Computed values

elemental silicon, Be_{i} defect, in its lowest form at each charge by HSE06 => change in formation energy at a hydrostatic volume change of -1.5% (charge +2, Fermi level at the valence band top) 36 meV, change in formation energy at a hydrostatic volume change of +1.5% (charge +2, Fermi level at the valence band top) -34 meV, change in formation energy at -2% biaxial strain in the (001) plane in the most favourable orientation (charge +2, Fermi level at the valence band top) 243 meV, change in formation energy at +2% biaxial strain in the (001) plane in the most favourable orientation (charge +2, Fermi level at the valence band top) 268 meV, change in formation energy at -1% strain under uniaxial stress along [110] in the most favourable orientation (charge +2, Fermi level at the valence band top) 161 meV, change in formation energy at +1% strain under uniaxial stress along [110] in the most favourable orientation (charge +2, Fermi level at the valence band top) 64 meV
diamond-cubic Ge (Fd-3m), Mn on Ge's site, in its lowest form at each charge by HSE06 => change in formation energy at a hydrostatic volume change of -1.5% (charge 0) 37 meV, change in formation energy at a hydrostatic volume change of +1.5% (charge 0) -39 meV, change in formation energy at -2% biaxial strain in the (001) plane in the most favourable orientation (charge 0) -135 meV, change in formation energy at -1% strain under uniaxial stress along [110] in the most favourable orientation (charge 0) -13 meV, change in formation energy at +1% strain under uniaxial stress along [110] in the most favourable orientation (charge 0) -73 meV
4H-SiC (P63mc), Rh on Si's site, in its lowest form at each charge by HSE06 (remark: not checked against measurements) => change in formation energy at a hydrostatic volume change of -1.5% (charge -1, Fermi level at the valence band top) 137 meV, change in formation energy at a hydrostatic volume change of +1.5% (charge -1, Fermi level at the valence band top) -133 meV, change in formation energy at -2% biaxial strain in the (001) plane (charge -1, Fermi level at the valence band top) 168 meV, change in formation energy at +2% biaxial strain in the (001) plane (charge -1, Fermi level at the valence band top) -391 meV, change in formation energy at -1% strain under uniaxial stress along [100] in the most favourable orientation (charge -1, Fermi level at the valence band top) -58 meV, change in formation energy at +1% strain under uniaxial stress along [100] in the most favourable orientation (charge -1, Fermi level at the valence band top) -134 meV
baddeleyite-type hafnium(IV) oxide, Si_{Hf}–V_{O} center, in its lowest form at each charge by HSE06 (remark: not checked against measurements) => change in formation energy at a hydrostatic volume change of -1.5% (charge +2, Fermi level at the valence band top) -47 meV, change in formation energy at a hydrostatic volume change of +1.5% (charge +2, Fermi level at the valence band top) -2 meV, change in formation energy at -2% biaxial strain in the (001) plane (charge +2, Fermi level at the valence band top) -570 meV, change in formation energy at +2% biaxial strain in the (001) plane (charge +2, Fermi level at the valence band top) 142 meV, change in formation energy at -1% strain under uniaxial stress along [100] (charge +2, Fermi level at the valence band top) -79 meV, change in formation energy at +1% strain under uniaxial stress along [100] (charge +2, Fermi level at the valence band top) 62 meV
gallium mononitride, Mo_{i} defect, in its lowest form at each charge by HSE06 (remark: not checked against measurements) => change in formation energy at a hydrostatic volume change of -1.5% (charge +3, Fermi level at the valence band top) 351 meV, change in formation energy at a hydrostatic volume change of +1.5% (charge +3, Fermi level at the valence band top) -338 meV, change in formation energy at -2% biaxial strain in the (001) plane (charge +3, Fermi level at the valence band top) 998 meV, change in formation energy at +2% biaxial strain in the (001) plane (charge +3, Fermi level at the valence band top) -532 meV, change in formation energy at -1% strain under uniaxial stress along [100] in the most favourable orientation (charge +3, Fermi level at the valence band top) 272 meV, change in formation energy at +1% strain under uniaxial stress along [100] in the most favourable orientation (charge +3, Fermi level at the valence band top) -65 meV
carbon (Fd-3m), substitutional vanadium, in its lowest form at each charge by HSE06 => change in formation energy at a hydrostatic volume change of -1.5% (charge -1, Fermi level at the valence band top) 502 meV, change in formation energy at a hydrostatic volume change of +1.5% (charge -1, Fermi level at the valence band top) -493 meV, change in formation energy at -2% biaxial strain in the (001) plane in the most favourable orientation (charge -1, Fermi level at the valence band top) 1013 meV, change in formation energy at +2% biaxial strain in the (001) plane in the most favourable orientation (charge -1, Fermi level at the valence band top) -1426 meV, change in formation energy at -1% strain under uniaxial stress along [110] in the most favourable orientation (charge -1, Fermi level at the valence band top) 231 meV, change in formation energy at +1% strain under uniaxial stress along [110] in the most favourable orientation (charge -1, Fermi level at the valence band top) -357 meV
ordered Hf0.5Zr0.5O2 (Pc), V_{O}–V_{O} center, an ordered alloy, in its lowest form at each charge by HSE06 (remark: not checked against measurements) => change in formation energy at a hydrostatic volume change of -1.5% (charge +2, Fermi level at the valence band top) -54 meV, change in formation energy at a hydrostatic volume change of +1.5% (charge +2, Fermi level at the valence band top) 23 meV, change in formation energy at -2% biaxial strain in the (001) plane (charge +2, Fermi level at the valence band top) -188 meV, change in formation energy at +2% biaxial strain in the (001) plane (charge +2, Fermi level at the valence band top) -14 meV, change in formation energy at -1% strain under uniaxial stress along [100] (charge +2, Fermi level at the valence band top) -13 meV, change in formation energy at +1% strain under uniaxial stress along [100] (charge +2, Fermi level at the valence band top) -5 meV
monoclinic gallium sesquioxide, C_{i} defect, in its lowest form at each charge by HSE06 (remark: not checked against measurements) => change in formation energy at a hydrostatic volume change of -1.5% (charge +2, Fermi level at the valence band top) 202 meV, change in formation energy at a hydrostatic volume change of +1.5% (charge +2, Fermi level at the valence band top) -204 meV, change in formation energy at -2% biaxial strain in the (001) plane (charge +2, Fermi level at the valence band top) -1 meV, change in formation energy at +2% biaxial strain in the (001) plane (charge +2, Fermi level at the valence band top) 208 meV, change in formation energy at -1% strain under uniaxial stress along [100] (charge +2, Fermi level at the valence band top) -72 meV, change in formation energy at +1% strain under uniaxial stress along [100] (charge +2, Fermi level at the valence band top) 76 meV
sapphire (aluminum(III) oxide), Zn_{Al} defect, in its lowest form at each charge by HSE06 (remark: not checked against measurements) => change in formation energy at a hydrostatic volume change of -1.5% (charge -1, Fermi level at the valence band top) 140 meV, change in formation energy at a hydrostatic volume change of +1.5% (charge -1, Fermi level at the valence band top) -139 meV, change in formation energy at -2% biaxial strain in the (001) plane (charge -1, Fermi level at the valence band top) 265 meV, change in formation energy at +2% biaxial strain in the (001) plane (charge -1, Fermi level at the valence band top) -483 meV, change in formation energy at -1% strain under uniaxial stress along [100] in the most favourable orientation (charge -1, Fermi level at the valence band top) 44 meV, change in formation energy at +1% strain under uniaxial stress along [100] in the most favourable orientation (charge -1, Fermi level at the valence band top) -87 meV
quartz (silicon(IV) oxide) (P3221), Cu_{i} defect, in its lowest form at each charge by HSE06 (remark: the supercell may bias an open shell's anisotropy; not checked against measurements) => change in formation energy at a hydrostatic volume change of -1.5% (charge +2, Fermi level at the valence band top) -3 meV, change in formation energy at a hydrostatic volume change of +1.5% (charge +2, Fermi level at the valence band top) 14 meV, change in formation energy at -2% biaxial strain in the (001) plane (charge +2, Fermi level at the valence band top) 40 meV, change in formation energy at +2% biaxial strain in the (001) plane (charge +2, Fermi level at the valence band top) 18 meV, change in formation energy at -1% strain under uniaxial stress along [100] in the most favourable orientation (charge +2, Fermi level at the valence band top) -20 meV, change in formation energy at +1% strain under uniaxial stress along [100] in the most favourable orientation (charge +2, Fermi level at the valence band top) 2 meV
C54 titanium disilicide, B_{Si} defect by PBEsol (remark: not checked against measurements) => change in formation energy at a hydrostatic volume change of -1.5% -85 meV, change in formation energy at a hydrostatic volume change of +1.5% 81 meV, change in formation energy at -2% biaxial strain in the (001) plane -168 meV, change in formation energy at +2% biaxial strain in the (001) plane 134 meV, change in formation energy at -1% strain under uniaxial stress along [100] -30 meV, change in formation energy at +1% strain under uniaxial stress along [100] 26 meV
monoclinic ZrO2 (P21/c), Y on Zr's site, in its lowest form at each charge by HSE06 (remark: not checked against measurements) => change in formation energy at a hydrostatic volume change of -1.5% (charge -1, Fermi level at the valence band top) 127 meV, change in formation energy at a hydrostatic volume change of +1.5% (charge -1, Fermi level at the valence band top) -118 meV, change in formation energy at -2% biaxial strain in the (001) plane (charge -1, Fermi level at the valence band top) 328 meV, change in formation energy at +2% biaxial strain in the (001) plane (charge -1, Fermi level at the valence band top) -269 meV, change in formation energy at -1% strain under uniaxial stress along [100] (charge -1, Fermi level at the valence band top) 70 meV, change in formation energy at +1% strain under uniaxial stress along [100] (charge -1, Fermi level at the valence band top) -72 meV
zinc-blende SiGe (F-43m), P on Ge's site next to a vacancy of Si, an ordered alloy, in its lowest form at each charge by HSE06 (remark: not checked against measurements) => change in formation energy at a hydrostatic volume change of -1.5% (charge 0) -156 meV, change in formation energy at a hydrostatic volume change of +1.5% (charge 0) 131 meV, change in formation energy at -2% biaxial strain in the (001) plane in the most favourable orientation (charge 0) -517 meV, change in formation energy at +2% biaxial strain in the (001) plane in the most favourable orientation (charge 0) 95 meV, change in formation energy at -1% strain under uniaxial stress along [110] in the most favourable orientation (charge 0) -215 meV, change in formation energy at +1% strain under uniaxial stress along [110] in the most favourable orientation (charge 0) -10 meV
beta-trisilicon tetranitride, Ta_{i} defect, in its lowest form at each charge by HSE06 (remark: the supercell may bias an open shell's anisotropy; not checked against measurements) => change in formation energy at a hydrostatic volume change of -1.5% (charge +1, Fermi level at the valence band top) 90 meV, change in formation energy at a hydrostatic volume change of +1.5% (charge +1, Fermi level at the valence band top) -85 meV, change in formation energy at -2% biaxial strain in the (001) plane (charge +1, Fermi level at the valence band top) 89 meV, change in formation energy at +2% biaxial strain in the (001) plane (charge +1, Fermi level at the valence band top) -34 meV, change in formation energy at -1% strain under uniaxial stress along [100] in the most favourable orientation (charge +1, Fermi level at the valence band top) -14 meV, change in formation energy at +1% strain under uniaxial stress along [100] in the most favourable orientation (charge +1, Fermi level at the valence band top) -48 meV
bixbyite diindium trioxide (Ia-3), F_{i}–H_{i} center, in its lowest form at each charge by HSE06 (remark: the supercell may bias an open shell's anisotropy; not checked against measurements) => change in formation energy at a hydrostatic volume change of -1.5% (charge +1, Fermi level at the valence band top) 175 meV, change in formation energy at a hydrostatic volume change of +1.5% (charge +1, Fermi level at the valence band top) -172 meV, change in formation energy at -2% biaxial strain in the (001) plane in the most favourable orientation (charge +1, Fermi level at the valence band top) 171 meV, change in formation energy at +2% biaxial strain in the (001) plane in the most favourable orientation (charge +1, Fermi level at the valence band top) -348 meV, change in formation energy at -1% strain under uniaxial stress along [110] in the most favourable orientation (charge +1, Fermi level at the valence band top) -3 meV, change in formation energy at +1% strain under uniaxial stress along [110] in the most favourable orientation (charge +1, Fermi level at the valence band top) -70 meV
iridium, Al_{Ir} defect by PBEsol (remark: this method missed its lab check) => change in formation energy at a hydrostatic volume change of -1.5% -23 meV, change in formation energy at a hydrostatic volume change of +1.5% 15 meV, change in formation energy at -2% biaxial strain in the (111) plane -81 meV, change in formation energy at +2% biaxial strain in the (111) plane -2 meV, change in formation energy at -1% strain under uniaxial stress along [100] -10 meV, change in formation energy at +1% strain under uniaxial stress along [100] 1 meV
copper, Ir_{Cu} defect by PBEsol (remark: this method missed its lab check) => change in formation energy at a hydrostatic volume change of -1.5% 61 meV, change in formation energy at a hydrostatic volume change of +1.5% -55 meV, change in formation energy at -2% biaxial strain in the (111) plane 115 meV, change in formation energy at +2% biaxial strain in the (111) plane -81 meV, change in formation energy at -1% strain under uniaxial stress along [100] 6 meV, change in formation energy at +1% strain under uniaxial stress along [100] -7 meV
magnesium monoxide, O_{i} defect, in its lowest form at each charge by HSE06 (remark: the supercell may bias an open shell's anisotropy; not checked against measurements) => change in formation energy at a hydrostatic volume change of -1.5% (charge +1, Fermi level at the valence band top) 213 meV, change in formation energy at a hydrostatic volume change of +1.5% (charge +1, Fermi level at the valence band top) -206 meV, change in formation energy at -2% biaxial strain in the (001) plane in the most favourable orientation (charge +1, Fermi level at the valence band top) 412 meV, change in formation energy at +2% biaxial strain in the (001) plane in the most favourable orientation (charge +1, Fermi level at the valence band top) -394 meV, change in formation energy at -1% strain under uniaxial stress along [110] in the most favourable orientation (charge +1, Fermi level at the valence band top) 91 meV, change in formation energy at +1% strain under uniaxial stress along [110] in the most favourable orientation (charge +1, Fermi level at the valence band top) -72 meV
wurtzite AlN (P63mc), Ge on Al's site next to Si on Al's site, in its lowest form at each charge by HSE06 (remark: not checked against measurements) => change in formation energy at a hydrostatic volume change of -1.5% (charge -2, Fermi level at the valence band top) 226 meV, change in formation energy at a hydrostatic volume change of +1.5% (charge -2, Fermi level at the valence band top) -229 meV, change in formation energy at -2% biaxial strain in the (001) plane (charge -2, Fermi level at the valence band top) 423 meV, change in formation energy at +2% biaxial strain in the (001) plane (charge -2, Fermi level at the valence band top) -594 meV, change in formation energy at -1% strain under uniaxial stress along [100] in the most favourable orientation (charge -2, Fermi level at the valence band top) 70 meV, change in formation energy at +1% strain under uniaxial stress along [100] in the most favourable orientation (charge -2, Fermi level at the valence band top) -116 meV
zinc monoxide, C_{O} defect, in its lowest form at each charge by HSE06 (remark: not checked against measurements) => change in formation energy at a hydrostatic volume change of -1.5% (charge -1, Fermi level at the valence band top) 39 meV, change in formation energy at a hydrostatic volume change of +1.5% (charge -1, Fermi level at the valence band top) -42 meV, change in formation energy at -2% biaxial strain in the (001) plane (charge -1, Fermi level at the valence band top) -5 meV, change in formation energy at +2% biaxial strain in the (001) plane (charge -1, Fermi level at the valence band top) -80 meV, change in formation energy at -1% strain under uniaxial stress along [100] in the most favourable orientation (charge -1, Fermi level at the valence band top) -27 meV, change in formation energy at +1% strain under uniaxial stress along [100] in the most favourable orientation (charge -1, Fermi level at the valence band top) -44 meV
L12 scandium trialuminide, Ir_{Al} defect by PBEsol (remark: not checked against measurements) => change in formation energy at a hydrostatic volume change of -1.5% -32 meV, change in formation energy at a hydrostatic volume change of +1.5% 34 meV, change in formation energy at -2% biaxial strain in the (001) plane in the most favourable orientation -99 meV, change in formation energy at +2% biaxial strain in the (001) plane in the most favourable orientation 10 meV, change in formation energy at -1% strain under uniaxial stress along [100] in the most favourable orientation -37 meV, change in formation energy at +1% strain under uniaxial stress along [100] in the most favourable orientation 2 meV
columbium, Co_{Nb} defect by PBEsol (remark: this method makes the host too soft in shear; this method missed its lab check) => change in formation energy at a hydrostatic volume change of -1.5% -141 meV, change in formation energy at a hydrostatic volume change of +1.5% 136 meV
InGaZnO4 (P2/m), Zn on Ga's site next to interstitial H, with its cations ordered, in its lowest form at each charge by HSE06 (remark: not checked against measurements) => change in formation energy at a hydrostatic volume change of -1.5% (charge 0) 114 meV, change in formation energy at a hydrostatic volume change of +1.5% (charge 0) -114 meV, change in formation energy at -2% biaxial strain in the (001) plane (charge 0) 15 meV, change in formation energy at +2% biaxial strain in the (001) plane (charge 0) 15 meV, change in formation energy at -1% strain under uniaxial stress along [100] (charge 0) 4 meV, change in formation energy at +1% strain under uniaxial stress along [100] (charge 0) -4 meV